First-principles data

BaSbAuTe3 [P21/m] was studied in HSE06 hybrid DFT, where its calculated band-gap energy equals 0.9 eV.

Within MS2, Hf3Ga [Pm-3n] is found to have a D(E) averaged from about 0.2 eV below to about 0.2 eV above E_F of 0.859 states/eV per atom.

Within WC, B20 AlPt ((111) biaxial strain, ε = +0.8%) is found to have a D(E) averaged from about 0.2 eV below to about 0.2 eV above E_F of 0.213 states/eV per atom.

Within r2SCAN meta-GGA, Cd3Zr [P4/mmm] is found to have a density ρ of 8.438 g/cc, a mean nearest-neighbour distance of 3.048 angstrom, a lattice constant a of 3.184 angstrom, a c of 8.319 angstrom and a ⟨d⟩ from the Cd site to its 12 NNs of 3.097 angstrom. Measurements on it find a = 4.42 Å (CuAu type (L1_0)).

Pd2InGa [P4/mmm] was studied in DFT (PBEsol), where its D(E) averaged from about 0.2 eV below to about 0.2 eV above E_F equals 0.382 states/eV per atom, its ⟨v_F⟩ equals 7.594 10⁵ m/s, its modulus of rigidity (Hill average) equals 37.03 GPa, its E_Hill equals 102.3 GPa, its C11 equals 178.1 GPa and its C12 equals 130.5 GPa.

BaCoO8Si2Sr2 [No. 164] was studied in PBEsol+U+SOC, where its magnetic moment per atom equals 0.2 μB/atom.

Within r2SCAN meta-GGA, FeHfNiSi2 [No. 119] is found to have a density ρ of 8.747 g/cc, a mean nearest-neighbour distance of 2.362 angstrom, a lattice constant a of 3.711 angstrom, a c of 9.626 angstrom and a ⟨d⟩ from the Hf site to its 16 NNs of 2.954 angstrom.

AsIrSr [No. 194] was studied in DFT-LDA, where its E_f equals -0.7 eV atom⁻¹.